## Nb8LiO14 (Pbam)
r2SCAN results
volume: 12.2 Å³ per atom